Simulation summary

| Formula | Method | Remark | Standard deviation over sites of the Fermi level, counted upwards from the conduction band minimum, at which the ion takes two electrons and parts into a neutral O vacancy and a distant ion (charge +1) [eV] |
|---|---|---|---|
| Cl on O's site in amorphous InGaZnO4 | r²SCAN | a learned potential made the glass; not checked against measurements; some of the neutral vacancies are shallow in r2SCAN, and may ionise in a larger cell | 0.41 |